We ran transition-state theory on rev-vdW-DF2//r2SCAN+rVV10 (no better than guessing on published processes) on the initial uptake of HfCl4 after the inhibitor bis(dimethylamino)dimethylsilane (100 Pa; a layer with a one-molecule gap in each cell wherever it stays) on native tungsten oxide, modeled as amorphous WO3 with 4.1 OH groups per nm², relative to amorphous SiO2 with 4.1 OH groups per nm² (precursor partial pressure 10 Pa) (remark: this method missed its lab check on sticking probabilities; first steps on ideal surfaces, not a film's selectivity; one patch of a glass that a learned potential made; the slab has a lower form; this approach missed its lab check on selectivity; uptake on SiO2 may be too high; uptake on oxidised W may be too high) and found that its lg of the uptake rate on surface-oxidised W relative to that on SiO2, at 150 °C is 2.3 and its lg of the uptake rate on surface-oxidised W relative to that on SiO2, at 250 °C is 2.8.